{"formula": "YCu(110)", "sg": "Pm3̄m, #221", "case": "d_slab = 9.8 Å", "xc": "r²SCAN", "remark": "doubtful: it includes the strain energy of another functional's geometry", "surface energy [J/m2]": 1.2}
{"formula": "NiAg₂Al₃(110)", "sg": "P4/mmm, #123", "case": "d_slab = 8.4 Å", "xc": "PET-OMat-S (machine-learned potential)", "surface energy [J/m2]": 1.0}